DFT results

When a H interstitial in LaOSe (space group #64) is calculated with the study of a defect (r2SCAN, against HSE06's band edges), the defect formation energy at mid-gap under the most favorable growth conditions is 1.74 eV.

When HfZnGa5P7(061) surface (space group #21) is calculated with r2SCAN meta-GGA (remark: may be polar), the surface energy γ is 0.99 J m⁻².

When Ti6AlC4 (space group Cmcm) is calculated with r2SCAN meta-GGA, the ρ_calc is 4.53 g/cm^3, the E_hull (compound itself excluded from the hull) is 54 meV/atom, the crystal binding energy relative to isolated atoms is 6.49 eV per atom and the electronic density of states at the Fermi level N(EF) is 0.41 per eV per atom.

When Mg2TaN3 (space group #12) is calculated with HSE06 hybrid DFT, the net magnetic moment μ is 0.00 μ_B/atom.

We ran the study of doping limits (r2SCAN+rVV10, against HSE06's band edges) on Ga2GeTe2 (space group #164) and found that its n-type Fermi-level pinning position below the conduction band edge is -0.02 eV and its p-type Fermi level limit above Ev is -0.84 eV.

We ran r2SCAN meta-GGA on a single copper impurity atom in ordered Zr0.5Ti0.5B2 (space group #191) and found that its enthalpy of dissolution per Cu atom is 1.37 eV, its Cu dissolution enthalpy under solute-saturated conditions is 1.37 eV, its V(cell with one Cu solute) − V(pristine cell) is -2.9 Å^3 and its heat of solution at saturation minus that from the element is 0.00 eV.

When Si4O7S2 (space group C2) is calculated with r2SCAN meta-GGA, the V/N is 16.5 Å³/atom.

We ran r2SCAN meta-GGA on ordered ReGa0.5Al0.5Si (space group #99) and found that its net magnetic moment μ is 0.00 μ_B/atom.

When Sc5Ge4Se14 (space group #12) is calculated with r2SCAN+rVV10, the bulk modulus is 30 GPa.

When Mg3Sc2N4 (space group #164) is calculated with r2SCAN meta-GGA, the net magnetic moment μ is 0.00 μ_B/atom.

When an O-site vacancy in Mg2PtO4 (space group #122) is calculated with the study of a defect (r2SCAN, against HSE06's band edges), the defect formation energy at mid-gap under the most favorable growth conditions is 2.58 eV.

We ran r2SCAN meta-GGA on the (001) surface of Hf5TaC4 (space group C2/m) and found that its surface energy γ is 2.22 J m⁻².

We ran r2SCAN meta-GGA on Ti16N17 (space group #187) and found that its net magnetic moment μ is 0.00 μ_B/atom.

We ran r2SCAN+rVV10 on CdIn4P4Se (space group #160) and found that its formation energy per atom is -0.42 eV per atom.

We ran the study of doping limits (r2SCAN+rVV10, against HSE06's band edges) on ordered In0.25Ga0.75Te (space group #10) and found that its p-type Fermi level limit above Ev is -0.41 eV.

When ordered Cs0.5Li0.5Mg2B5F20 (space group #2) is calculated with r2SCAN meta-GGA, the Wulff area fraction of the main facet family is 63 %, the elongation of the Wulff shape is 1.01 and the 5 nm particle formation energy is -3.253 eV per atom.

We ran r2SCAN meta-GGA on HfMoC2 (space group #194) and found that its formation energy per atom is -0.64 eV per atom.

When ZnBeSc(PO4)F4 (space group I-4m2) is calculated with r2SCAN meta-GGA, the V/N is 10.2 Å³/atom.

When tungsten tetraboride(01-12) surface (space group #166) is calculated with r2SCAN+rVV10, the electron work function is 4.99 eV.

We ran HSE06 hybrid DFT on Cs11Sb3O13 (space group #1) and found that its computed min. direct gap is 2.15 eV.

When copper(I) perrhenate (space group #227) is calculated with r2SCAN meta-GGA, the V/N is 13.3 Å³/atom.

When Li2Pt2In (space group #166) is calculated with RPBE, the ΔE_CO* (RPBE) is -1.28 eV.

We ran r2SCAN meta-GGA on beta-cobalt aluminide(110) surface and found that its electron work function is 4.99 eV.

When K3Ir9In3Sn8 (space group #187) is calculated with r2SCAN+rVV10, the Wulff-averaged surface energy is 0.36 J m⁻², the Wulff area fraction of the main facet family is 76 %, the equilibrium crystal shape (ECS) flatness is 5.93, the elongation of the Wulff shape is 1, the sphericity (Wulff construction) is 0.57 and the 5 nm particle formation energy is -0.077 eV per atom.

We ran HSE06 hybrid DFT on HgZn2Be2S5 (space group #13) and found that its computed min. direct gap is 3.09 eV.

When TiO(SO4)·H2O (space group #19) is calculated with GW (G₀W₀@r2SCAN), the computed E_gap is 4.93 eV.

When zinc ferrite (space group #148) is calculated with HSE06 hybrid DFT, the computed E_gap is 4.49 eV. As measured, ZnFe2O4 (spinel, Fd-3m) has an optical gap of 1.9 eV (bulk).

When Sc2ZrN (space group P63/mmc) is calculated with r2SCAN meta-GGA, the maximum magnetic moment on an individual atom is 0.15 μ_B, the μ_0M_s is 0.00 T, the absolute value of the spin polarization at EF is 0.00 % and the energy of the lowest non-ferromagnetic order relative to the ferromagnetic state is -14 meV per magnetic atom.

We ran r2SCAN meta-GGA on HgZn2BeTe4 (space group I-42m) and found that its modulus of elasticity in shear is 25 GPa and its modulus of elasticity in tension is 64 GPa.

We ran DD-r2SCANH with spin-orbit coupling on (NH4)4KMgZn6In2F21 (space group #5) and found that its DD-r²SCANH Eg(min. direct) − Eg(fundamental) is 0.21 eV.

We ran r2SCAN meta-GGA on Sc5Ti2B8C2H2 (space group #166) and found that its formation energy per atom is -0.83 eV per atom.

When AgGa11O12F12(100) surface (space group #5) is calculated with r2SCAN+rVV10, the VBM depth below vacuum (semi-local functional) is 8.56 eV and the electron affinity at the semilocal level is 7.33 eV.